DFT results

With r2SCAN, we obtain for Ti4SiC2 in Cmcm a surface formation energy of the most favourable termination of the easiest face at the C-rich extreme of 1.96 J/m2 and a C-rich-limit work function ϕ of the energetically favoured termination of the easiest-to-form face of 4.16 eV.